HfLu2S5 (C2/m), (1 0 0) surface / r2SCAN+rVV10 / surface energy: 0.4 J/m2
Ti3NbN4 (P63/mmc) / DFT-r2SCAN / formation energy: -1.8 eV/atom
Ga2CdGeAs4 (I-42m) / DFT-HSE06 / computed least direct gap: 0.91 eV
NbZr2Te7 (I4/mmm) / r2SCAN+rVV10 / shear modulus: 60 GPa / Young's modulus: 147 GPa
Ru3TaC (Pm-3m), (1 1 1) surface / r2SCAN+rVV10 / work function: 5.2 eV
SrPbO2 (P21/m) / r2SCAN+rVV10 / density: 7.05 g/cm³ / energy above competing phases: 28 meV/atom / cohesive energy: 4.82 eV/atom
W3Cu2Cs2O12 (P2_12_12_1) / r2SCAN+U (remark: the magnetic order is undecided) / largest atomic moment: 0.77 μB / magnetisation: 0.00 T / lead of parallel spins over the best other order: -1 meV per magnetic atom
Hg5CuCsAs4Se12 (I-4) / r2SCAN+rVV10 / shear modulus: 12 GPa / Young's modulus: 31 GPa
SnHf2O2 (I4/mmm) / DFT-r2SCAN / formation energy: -2.3 eV/atom
Al2GeO5 (Pnma) / DFT-r2SCAN / formation energy: -2.7 eV/atom
δ-Sb2Te / r2SCAN+D4 / density: 6.41 g/cm³ / energy above competing phases: 7 meV/atom / states at Fermi level: 0.05 per eV per atom
Sn2Ac2O7 (Fd-3m) / DFT-r2SCAN / volume: 15 Å³/atom